compound; case; method; remark; transition level above valence band of In0.5Ga0.5As (+3/+2) [eV]; transition level above valence band of In0.5Ga0.5As (+2/+1) [eV]; transition level above valence band of In0.5Ga0.5As (+1/0) [eV]
near-interface indium vacancy in the Al2O3/As-terminated In0.5Ga0.5As(001) stack; 5.4 Å into the In0.5Ga0.5As from interface 2, the lower As-terminated (001) face of In0.5Ga0.5As against Al2O3, at a site bonded to 4 As; HISS; "one site in one model; a metastable level in HSE06; the defect moves or rebonds away from this site; the same calculation in HSE06 missed its lab check"; 0.21; 0.11; 0.55